{"formula": "Sn2Ge2Si3", "sg": "Cm", "case": "neutral tin-site vacancy (next to 3 Si and 1 Sn), 42-atom supercell, referenced to the pure elements", "xc": "r²SCAN", "remark": "doubtful: a label or description may not fit the structure that was computed", "formation energy E_f [eV]": 1.10}
{"formula": "Cs2BaSn2Te4", "sg": "C2/m", "case": "neutral tin-site vacancy, 27-atom supercell, referenced to the pure elements", "xc": "PBEsol", "formation energy E_f [eV]": 1.96}
{"formula": "Cd4ZnSSe4", "sg": "R3m", "case": "neutral S interstitial, 30-atom cell, from the pure elements", "xc": "HSE06", "remark": "doubtful: it includes the strain energy of another functional's geometry", "formation energy E_f [eV]": 1.69}
{"formula": "Ti6PtNiSi8", "sg": "Pm", "case": "neutral titanium-site vacancy (site 6 of 6), 32-atom supercell, referenced to the pure elements", "xc": "LDA", "remark": "doubtful: it includes the strain energy of another functional's geometry", "formation energy E_f [eV]": 2.39}